Task: estimate the HSE06 + spin-orbit coupling result for holes in BaAgRhF6 in No. 149 (remark: The holes are so heavy that they may hop rather than move in bands, which the calculation assumes).
Answer: highest power factor normalised by the relaxation time at 300 K 2.1 ×10¹⁰ W/(m K² s), highest power factor normalised by the relaxation time at 600 K 1.6 ×10¹⁰ W/(m K² s) and highest power factor normalised by the relaxation time at 900 K 1.4 ×10¹⁰ W/(m K² s)

Q: What does HSE06 + spin-orbit coupling give for electrons in KGeON in Pca21?
A: The highest power factor normalised by the relaxation time at 300 K is 2.5 ×10¹⁰ W/(m K² s), the highest power factor normalised by the relaxation time at 600 K is 7.0 ×10¹⁰ W/(m K² s) and the highest power factor normalised by the relaxation time at 900 K is 13 ×10¹⁰ W/(m K² s).

Q: What does r²SCAN + spin-orbit coupling give for holes in Ba2GaHP4O14 in No. 2?
A: The highest power factor normalised by the relaxation time at 300 K is 8.8 ×10¹⁰ W/(m K² s), the highest power factor normalised by the relaxation time at 600 K is 10 ×10¹⁰ W/(m K² s) and the highest power factor normalised by the relaxation time at 900 K is 10 ×10¹⁰ W/(m K² s).

Task: estimate the HSE06 + spin-orbit coupling result for electrons in orthorhombic BaTiO3.
Answer: highest power factor normalised by the relaxation time at 300 K 16 ×10¹⁰ W/(m K² s), highest power factor normalised by the relaxation time at 600 K 45 ×10¹⁰ W/(m K² s) and highest power factor normalised by the relaxation time at 900 K 76 ×10¹⁰ W/(m K² s)

Task: estimate the r²SCAN + spin-orbit coupling result for electrons in Cd2Sn2SbP3 in No. 5 (remark: The undoped crystal's own electrons and holes change the coefficient by 10 μV/K or more up to 10¹⁸ per cm³ at 900 K, and the second set's often at heavier doping and lower temperature too. Those values hang on the gap, and on giving electrons and holes the same relaxation time. r2SCAN usually makes a gap too narrow. HSE06 gives these bands a gap of 0.79 eV).
Answer: highest power factor normalised by the relaxation time at 300 K 1.1 ×10¹⁰ W/(m K² s), highest power factor normalised by the relaxation time at 600 K 5.5 ×10¹⁰ W/(m K² s) and highest power factor normalised by the relaxation time at 900 K 16 ×10¹⁰ W/(m K² s)

Task: estimate the r²SCAN + spin-orbit coupling result for holes in ZrNb3O6 in R-3 (remark: The undoped crystal's own electrons and holes change the coefficient by 10 μV/K or more up to 10¹⁸ per cm³ at 900 K, and the second set's often at heavier doping and lower temperature too. Those values hang on the gap, and on giving electrons and holes the same relaxation time. r2SCAN usually makes a gap too narrow. HSE06 gives these bands a gap of 1.93 eV).
Answer: highest power factor normalised by the relaxation time at 300 K 6.7 ×10¹⁰ W/(m K² s), highest power factor normalised by the relaxation time at 600 K 12 ×10¹⁰ W/(m K² s) and highest power factor normalised by the relaxation time at 900 K 12 ×10¹⁰ W/(m K² s)

Task: estimate the HSE06 + spin-orbit coupling result for holes in MgTe in No. 160.
Answer: highest power factor normalised by the relaxation time at 300 K 7.2 ×10¹⁰ W/(m K² s), highest power factor normalised by the relaxation time at 600 K 18 ×10¹⁰ W/(m K² s) and highest power factor normalised by the relaxation time at 900 K 30 ×10¹⁰ W/(m K² s)

Q: What does r²SCAN + spin-orbit coupling give for holes in Ga2Se2S in No. 9?
A: The highest power factor normalised by the relaxation time at 300 K is 9.6 ×10¹⁰ W/(m K² s), the highest power factor normalised by the relaxation time at 600 K is 22 ×10¹⁰ W/(m K² s) and the highest power factor normalised by the relaxation time at 900 K is 29 ×10¹⁰ W/(m K² s).